Calculated properties

crystal & case & functional & remark & core-level Ni 2p3/2 binding-energy shift (relative to the substrate's own line) [eV] \\
\hline
NiSi(010) (clean surface, Pnma indexing, b = shortest axis) & surface Ni atom (bonded to 4 Si, and to C and Zn of the adsorbate; 0.3 Å above the adsorbate-free surface's top heavy atom) beside intact adsorbed ZnEt2, at a coverage of 0.44/nm² & PBEsol ΔSCF on r²SCAN+rVV10 geometries & its lab check passed, but had no case like this; the thin slab distorts; the surface is metastable, as it has a lower form; at best metastable, as a reacted form is lower & -0.61 \\